First-principles data

When Sc4Ni3 (C2/m) is calculated with r2SCAN, the resistivity–mean free path product along the worst axis is 20.2 ×10⁻¹⁶ Ω m². When AlNi5Sc4 (P4/mmm) is calculated with r2SCAN, the Sc 3d contribution to N(E_F) in states per eV per Sc atom is 0.50, the Ni 3d contribution to N(E_F) in states per eV per Ni atom is 0.43 and the Al 3p contribution to N(E_F) in states per eV per Al atom is 0.33. When RbMgBO3 (P213) is calculated with HSE06, the calculated band gap E_g is 6.19 eV. We ran r2SCAN on MgCo2In5 (P42/m) and found that its calculated band gap E_g is 0.00 eV.